## Pd4 cluster adsorbed on the bare TiN(111) surface with Ti termination, most stable three-dimensional or standing geometry
GGA-PBEsol results
remark: includes a change of the slab's own moment; the slab's magnetism may be an artefact
d$_{min}$(Pd-Pd) in the cluster: 2.62 Å
nearest-neighbour distance to surface Ti: 2.52 Å
cluster net charge from Bader analysis: -2.52 e
net spin magnetization of the cluster by Hirshfeld partitioning: 0.0 Bohr magnetons
cluster–substrate binding energy excluding the relaxation of the detached cluster (positive = bound): 11.04 eV